GGA-PBEsol gives C4HfSi4Sn [#8] (+3% biaxial strain parallel to (001)) a ΔE vs. the undeformed cell of 18.38 meV/atom and an average of the two in-plane principal stresses (tension taken as positive) of 6.479 GPa.
optB86b-vdW gives Cd2Ge3 [C2/m] a mean density of states in a window of roughly ±0.2 eV centred on EF of 0.460 states/eV per atom.
HSE predicts that CTa2Zr [#65] (remark: doubtful: it includes the strain energy of another functional's geometry) has a formation energy per atom of -0.53 eV per atom.
GGA-PBEsol gives Ti3Cr3C4 [P3m1] a mean density of states in a window of roughly ±0.2 eV centred on EF of 0.906 states/eV per atom, a spin polarization ratio near the Fermi energy of 24.86 % and a maximum site-projected spin moment of 0.603 μB.
TASK predicts that Cl5HSi2 [#14] (under an applied pressure of 1.5 GPa) has a harmonic mean of the directional hole effective masses of 2.714 m_0.
HSE gives Ba2MoO5 [#107] a formation energy per atom of -2.59 eV per atom.
rev-vdW-DF2 predicts that HgMoF6 [P63/mmc] has a median optical transition energy of 0.939 eV and an energy relative to the R-3 phase of 1.12 meV/atom.
HSE predicts that RuS4Sr2 [#139] (under an applied pressure of 2 GPa) has a calculated energy band gap of 0.00 eV.
evGW0@r2SCAN predicts that Sc2In2P3F3 [C2] (+3% uniaxial strain along [010]) has a calculated direct gap Eg,dir of 1.754 eV.
LDA gives Ge3P4 [#215] a longitudinal wave speed cL in a polycrystal of 5.408 km s⁻¹, a S-wave velocity of the polycrystalline material of 3.284 km s⁻¹ and a θD from elastic constants of 401.0 K.
r2SCAN+D3(BJ) gives HfSe8TaTiZr [#8] a mean density of states in a window of roughly ±0.4 eV centred on EF of 0.342 states/eV per atom.
r²SCAN gives Pb6S5Se [#12] (uniaxial strain ε = -1.6% along [100]) a ΔE vs. the undeformed cell of 1.394 meV/atom and a uniaxial stress (tension positive) of -0.995 GPa.
r²SCAN predicts that InKRbSb [#187] has a mean density of states in a window of roughly ±0.2 eV centred on EF of 0.499 states/eV per atom.
r²SCAN gives Br2ClCs4H [#10] a Hill shear modulus of 5.60 GPa, a modulus of elasticity (Hill average) of 14.44 GPa, a ν_VRH of 0.290, a longitudinal wave speed cL in a polycrystal of 2.346 km s⁻¹ and a S-wave velocity of the polycrystalline material of 1.275 km s⁻¹.
HSE06+D3 predicts that Hf2S4Se2Sn [#156] (under an applied pressure of 1 GPa) has a change in cell volume of -4.083 %.
GGA-PBEsol predicts that CoNb6 [#139] has a cell volume per atom of 16.4 A^3/atom.
HSE predicts that CoRh4 [I4/m] (remark: without LO-TO splitting) has an ω_max(Γ) of 241 1/cm.
SCAN predicts that AlLiSe2 [#39] has an E_onset (α = 10 μm⁻¹) of 4.053 eV, a R at 589 nm of 16.52 %, a real part of the complex refractive index at 589 nm of 2.369, an imaginary refractive index (589 nm) of 0.001, a real part of the complex refractive index at 193 nm of 2.425 and an imaginary refractive index (193 nm) of 1.812.
GGA-PBEsol predicts that wurtzite MgTe [P63mc] has an elastic stiffness constant C13 of 26.25 GPa, an elastic stiffness constant C33 of 56.24 GPa, an elastic stiffness constant C44 of 9.85 GPa, a ν_VRH of 0.361, a longitudinal wave speed cL in a polycrystal of 3.687 km s⁻¹ and a S-wave velocity of the polycrystalline material of 1.717 km s⁻¹.
GGA-PBEsol predicts that Pb2STe [#26] has a calculated energy band gap of 1.07 eV.
HSE predicts that AuPd2Ta [#139] has a formation energy per atom of -0.42 eV per atom.
HSE predicts that Zr3AlSe [Cmcm] has a cell volume per atom of 21.3 A^3/atom.
AM05 predicts that Zn4Ag3 [I4/mmm] has a calculated energy band gap of 0.00 eV.
r²SCAN predicts that Al2As3In2P [#65] (under an applied pressure of 2 GPa) has a cell volume per atom of 19.8 A^3/atom.